- ScAsS$_3$ (Pnma): HSE06 computed smallest valence-to-conduction band separation at the same k-point 1.71 eV
- Ga$_{10}$MgLiO$_{16}$ (C222$_1$), wavelength: 633, thickness: 10: PBEsol reflectivity difference ΔR between polarisations at λ = 633 nm 0 points, volume-normalized absorption cross-section of a small spherical particle in water, averaged over λ = 400–700 nm 0.9 μm² per μm³, volume-normalized absorption cross-section of a small spherical particle in water, averaged over λ = 700–1350 nm 19.1 μm² per μm³, avg. imaginary dielectric constant from band-to-band transitions (800–2500 nm) 0.2
- Lu2Rh3Al9 (Cmcm): r²SCAN, from the Fermi surface mean free-carrier plasma frequency ω$_{pl}$ 3.38 eV
- (110) AuAg$_2$CuLi$_8$Sb$_4$ surface (I$\bar{4}$2m): r2SCAN surface energy per unit area 0.52 J/m^2
- NbTiBaKO$_6$ (Pm): r2SCAN ρ 5.28 g/cm3, ΔE vs. competing phases 3 meV atom⁻¹, cohesive energy 6.20 eV per atom
- MgTeS$_3$ (R3c): r²SCAN+rVV10 magnetic moment 0.00 Bohr magnetons per atom
- Be$_3$ZnO$_4$ (I$\bar{4}$2m): r2SCAN average volume per atom 7.9 A^3/atom
- Cd$_2$B$_2$O$_5$ (cadmium pyroborate) (P$\bar{1}$), wavelength: 248, thickness: 2000, diameter: 80, bias: 5, gap: HSE06, bands: semilocal, electron mobility: 100: a photodiode's simulation (drift-diffusion from r²SCAN and HSE06, with an input set by hand) (remark: with an input set by hand) photodiode f$_{3dB}$ 0.38 GHz, quantum efficiency under 248 nm illumination 90 %, bandwidth × quantum efficiency 0.34 GHz, photocurrent density at saturation 94.1 A/cm²
- Zn2SeS (R3m): r²SCAN+rVV10 magnetic moment 0.00 Bohr magnetons per atom
- MnAl$_2$O$_4$ (manganese aluminate) (P4$_1$22): r²SCAN+U formation enthalpy -2.95 eV per atom [expt.: MnAl2O4 (Fd-3m): formation enthalpy -2104.6 kJ/mol (298 K)]
- (110) BeNiP surface (F$\bar{4}$3m), no spin: r2SCAN (remark: perhaps lowered by a distortion) surface energy per unit area 1.45 J/m^2
- Bi$_2$O$_3$ (bismuth oxide) (Pa$\bar{3}$): HSE06 computed VBM–CBM gap 3.78 eV [expt.: Bi2O3 (α): band gap 2.85 eV (indirect)]